DFT results

* P4_2/nmc HfO2(100) on F-43m CdSe(110): r²SCAN+rVV10 with HSE06 band edges valence band offset E_v(film) − E_v(substrate) -2.50 eV, conduction band offset E_c(film) − E_c(substrate) 2.41 eV
* 1L-WSSe (S side down) on a TaSe2 electrode: r²SCAN+rVV10 with HSE06 band edges (remark: this method failed a lab check: a barrier's change between two contacts, against spectra) Schottky barrier Φ_n 1.381 eV, Schottky barrier Φ_p 0.549 eV
* P42/mnm ZnSb2O6(100) on P21/c Ag2SiS3(001): r²SCAN+rVV10 work of separation 0.58 J m⁻², shortest interatomic distance across the interface 2.36 angstrom, interface dipole (ID) 0.72 eV
* Ag(001) on B-ended Mo2B(001) (CuAl2 structure): r²SCAN+rVV10 work of separation 2.35 J m⁻², interfacial work of adhesion (bounded above by 2γ of the metal) 2.35 J m⁻², film–substrate separation 1.69 angstrom